Calculated properties

We ran DFT-PBEsol on Ag6AsPS8 (Pm) (uniaxially strained by -2.4% along [100]) and found that its atomic volume is 20.9 Å^3/atom.
When TaMnCoAl (F-43m) (at 3 GPa) is calculated with DFT-r2SCAN, the lattice constant a is 5.875 Å, the calculated density is 10.54 g/cm3, the mean nearest-neighbor separation is 2.544 Å, the shortest center-to-vertex distance in the Co coordination polyhedron is 2.544 Å, the first-shell Co bond distance (max.) is 2.544 Å and the ΔV/V0 is -1.270 %.